First-principles data

1. fourth transition state in the aqueous oxidation of the In-P bond of In(OH)2(H2O)-PH2 (a cluster model of InP) by H2O2, 2 further explicit waters, etchant at 1 mol/L, multistep oxidation; at this point: In-O forms: B3LYP-D4/C-PCM In-P distance (bond to the leaving group) 2.548 Å, magnitude of the imaginary frequency 65 cm-1, In-O distance (forming bond) 2.991 Å, angle between the forming bond and the bond to the leaving group 73 degrees